First-principles data

1. zirconium nitride bromide (space group Pmmn), nanosheet, 3 layers: HSE06@PBE theoretical band gap 3.13 eV
2. C₂CdO₆Zn (space group R3̄): PBEsol+D3(BJ) theoretical band gap 3.41 eV
3. MoSi₆Ti₂ (space group C222), (001) surface plane, 6.5 Å film: r2SCAN theoretical band gap 0.00 eV
4. InO₃Sc (space group R3c), (112̄0) surface plane, 5.4 Å film: BLYP theoretical band gap 2.05 eV